{"formula": "monoclinic Ga16In7LaN24", "sg": "Pm, monoclinic", "xc": "HSE", "ΔH_f [eV/atom]": -0.38}
{"formula": "triclinic Ba7Ca8CuO32", "sg": "P1, triclinic", "xc": "PBE0", "ΔH_f [eV/atom]": -1.81}
{"formula": "trigonal Bi4Ni4Y5CsTe2", "sg": "P3m1, trigonal", "xc": "r2SCAN+rVV10", "ΔH_f [eV/atom]": -0.98}
{"formula": "VIr3", "sg": "P63/mmc", "xc": "r²SCAN", "ΔH_f [eV/atom]": -0.56}
{"formula": "trigonal Ga8Li19C48", "sg": "P3m1, trigonal", "xc": "r2SCAN+rVV10", "ΔH_f [eV/atom]": -0.10}
{"formula": "monoclinic V6Sc4C9", "sg": "P2/m, monoclinic", "xc": "r²SCAN", "ΔH_f [eV/atom]": -0.56}
{"formula": "cubic Laves phase Rh2La", "xc": "r²SCAN", "ΔH_f [eV/atom]": -0.73}
{"formula": "orthorhombic Si7O4N6", "sg": "Cmc2_1, orthorhombic", "xc": "r²SCAN", "ΔH_f [eV/atom]": -1.82}